{"compound": "Y4AuTeS2", "space_group": "P2/m", "method": "DFT-r2SCAN", "remark": "metallic, and in good metals electrons carry most of the heat", "bulk modulus divided by modulus of rigidity": 2.06, "longitudinal sound velocity [km/s]": 4.49, "sound velocity v_T (shear mode) [km/s]": 2.44, "v_m [km/s]": 2.72, "Debye temperature θ_D [K]": 280, "κ_L,min [W m⁻¹ K⁻¹]": 0.62}